Calculated properties

An O atom (of a hydroxyl; neighbours Ga at 2.00 Å (which has 5 O), In at 2.28 Å (5 O); H at 0.982 Å; 0.98 Å from the defect) at interstitial H (charge +1; as a hydroxyl; nearest metals Ga at 2.4 Å, In at 2.6 Å, Ga at 2.8 Å, Ga at 2.9 Å and Zn at 3.0 Å) in amorphous InGaZnO4 (a-InGaZnO4) was studied in r2SCAN with a full core hole (remark: such values missed their lab check; a learned potential made the glass; includes a lasting rearrangement of the glass), where its chemical shift of the O K absorption edge onset vs. the same atom with the defect absent equals 1.64 eV and its O K-edge absorption centroid shift relative to the same atom without the defect equals 0.58 eV.